Simulation summary

Task: estimate the DFT-LDA result for LaRhPdP2 (P4/nmm).
Answer: density of states N(E) averaged over approximately EF ± 0.2 eV 0.370 states/eV per atom

Task: estimate the HISS+SOC result for a (10-10)-oriented film of Pd2AuCuSn4 intermetallic (approximately 11 Å thick, with Sb on the outermost Sn sites).
Answer: density of states N(E) averaged over approximately EF ± 0.2 eV 0.374 states/eV per atom

Q: What does r²SCAN give for a (110) slab of GaSn2Bi intermetallic (#122) (thickness t = 9.1 Å)?
A: The density of states N(E) averaged over approximately EF ± 0.2 eV is 0.153 states/eV per atom.

Task: estimate the r2SCAN+rVV10 result for a (010) slab of TiV4Cr intermetallic (#12) (thickness t = 4.1 Å).
Answer: density of states N(E) averaged over approximately EF ± 0.2 eV 1.493 states/eV per atom

Task: estimate the r2SCAN+D3(BJ)-ATM result for a (010) slab of MoIr5 intermetallic (#12) (thickness t = 7.7 Å).
Answer: density of states N(E) averaged over approximately EF ± 0.2 eV 1.029 states/eV per atom

Task: estimate the HSE result for a (110) film of TiNbMnRu (about 9 Å thick, with Ni for the outermost Mn).
Answer: density of states N(E) averaged over approximately EF ± 0.2 eV 0.372 states/eV per atom

Task: estimate the GGA-PBEsol result for a (111)-oriented L12 uranium trialuminide surface (thickness t = 9.7 Å) (remark: not the ground state; doubtful).
Answer: density of states N(E) averaged over approximately EF ± 0.2 eV 1.966 states/eV per atom, spin polarization ratio near the Fermi energy 12.14 % and max. atomic spin moment ms 2.166 Bohr magnetons

Q: What does GGA-PBEsol give for a (110) slab of lanthanum uranium arsenide LaUAs2 (#123) (thickness t = 5.9 Å)?
A: The density of states N(E) averaged over approximately EF ± 0.2 eV is 1.682 states/eV per atom, the spin polarization ratio near the Fermi energy is 90.45 % and the max. atomic spin moment ms is 2.246 Bohr magnetons.

Task: estimate the HSEsol result for IrPt3 intermetallic (#221).
Answer: density of states N(E) averaged over approximately EF ± 0.2 eV 0.995 states/eV per atom and avg. Fermi velocity vF 4.955 10⁵ m/s

Q: What does GGA-PBEsol give for a (11-20) slab of niobium chromium aluminum carbide Nb3CrAl2C2 (#156) (thickness t = 7.6 Å)?
A: The density of states N(E) averaged over approximately EF ± 0.2 eV is 0.682 states/eV per atom, the spin polarization ratio near the Fermi energy is 2.81 % and the max. atomic spin moment ms is 1.457 Bohr magnetons.

Task: estimate the HSE06+D3(BJ) result for a sheet of TaSn3S6Se2 (Pm) (2 layers).
Answer: density of states N(E) averaged over approximately EF ± 0.2 eV 0.119 states/eV per atom

Task: estimate the r2SCAN+SOC result for the (010) surface of HfZr2N (Immm) (6.6 Å film).
Answer: density of states N(E) averaged over approximately EF ± 0.2 eV 0.728 states/eV per atom

Q: What does HSE give for a (001) slab of cobalt silver selenide Co4AgSe8 (#216) (thickness t = 5.0 Å)?
A: The density of states N(E) averaged over approximately EF ± 0.2 eV is 0.459 states/eV per atom.

Q: What does HSE give for a (110)-oriented pyrite-type rhodium dioxide surface (thickness t = 5.1 Å)?
A: The density of states N(E) averaged over approximately EF ± 0.2 eV is 0.138 states/eV per atom.

Q: What does r2SCAN+SOC give for a (110) slab of Sr3MgIn2 intermetallic (#123) (thickness t = 8.6 Å)?
A: The density of states N(E) averaged over approximately EF ± 0.2 eV is 0.935 states/eV per atom.

Q: What does GGA-PBEsol give for a (11-20) slab of RuCoNi2 intermetallic (#166) (thickness t = 7.6 Å)?
A: The density of states N(E) averaged over approximately EF ± 0.2 eV is 1.556 states/eV per atom, the spin polarization ratio near the Fermi energy is -37.09 % and the max. atomic spin moment ms is 1.927 Bohr magnetons.